First-principles data

TlCu2ZrF8 (C2/m) / r2SCAN+U / sizes of spin moments (with spin-orbit coupling, Cu) 0.41 μB / net spin moment (with spin-orbit coupling) 0.99 μB per formula unit
C20H36N4O10 (P-1) / r2SCAN+rVV10 shifted to the HSE06 gap / onset of direct absorption at 1 per μm 6.10 eV / computed onset above band gap 0.07 eV / onset of direct absorption at 10 per μm 6.12 eV / direct absorption at 589 nm 0.00 per μm / efficiency of an ideal solar cell 0.5 μm thick by direct absorption 0.0 %
RbBaCrO4 (Pnma) / r2SCAN+U / electrons per atom (filled shells, O 2p) 4.9 / band centre from the valence band top (filled shells, O 2p) -4.08 eV
La5Au2N2 (Ima2) / r2SCAN+rVV10 / plasma frequency 2.05 eV / rms Fermi velocity 2.59 ×10⁵ m/s / resistivity times mean free path 33.3 ×10⁻¹⁶ Ω m² / lowest plasma frequency 1.37 eV / highest plasma frequency 2.48 eV / resistivity times mean free path along best axis 24.4 ×10⁻¹⁶ Ω m²
YFeO4 (I41/amd, No. 141) / r2SCAN+U / site moments (Fe) 2.40 μB / site moments (O) 0.05 μB
Ba2(ClO2)4·7H2O (C2/c, No. 15) / r2SCAN+rVV10 / energy above hull 135 meV/atom / cohesive energy 3.48 eV/atom / density 2.92 g/cm³
TlMnSe2 (R-3m, No. 166) / r²SCAN / volume 23.9 Å³/atom
CuSnF6 (C2/c, No. 15) / r2SCAN+U / mean Bader charge (Cu) 1.52 e / mean Bader charge (Sn) 2.86 e / mean Bader charge (F) -0.73 e
C14H16ClNO2 (P21, No. 4) / r2SCAN+rVV10 / electron density of states mass 7.9 m_e / effective density of conduction states at 300 K 5.6e+20 per cm³ / distance to the next conduction band 0.00 eV / hole mass 12 m_e / hole density of states mass 11 m_e / effective density of valence states at 300 K 9.8e+20 per cm³
ScMgNiCu (F-43m, No. 216) / r²SCAN / mean Bader basin volume (Sc) 11.0 Å³ / mean Bader basin volume (Mg) 5.7 Å³ / mean Bader basin volume (Ni) 22.8 Å³ / mean Bader basin volume (Cu) 21.8 Å³
LiMn2P3O10 (P21/m, No. 11) / r2SCAN+U / distance to the next valence band of its spin 0.04 eV
Mg2TiSn (P4/mmm, No. 123) / r²SCAN / quadrupole coupling size (Ti) 17.4 MHz / highest NQR line (Ti) 3.73 MHz / field gradient Vzz (Sn) 7.35 ×10²¹ V/m² / field gradient's asymmetry (Sn) 0.18
Sr6Bi2AsN (P21/c) / r2SCAN+rVV10 / mean Bader charge (Sr) 1.37 e / mean Bader charge (Bi) -2.03 e / mean Bader charge (As) -2.07 e / mean Bader charge (N) -2.07 e
Y2RhAuC (P4/mmm, No. 123) / r²SCAN / permittivity at 633 nm (ε1) 1.9 / permittivity at 633 nm (ε2) 14
silver sulfide bromide (Cmcm, No. 63) / r²SCAN / computed least direct gap slope with log volume -1.86 eV / hydrostatic bulk modulus 49.6 GPa
RhBi2 (C2/m, No. 12) / r2SCAN+rVV10 / states at the Fermi level 0.51 per eV per atom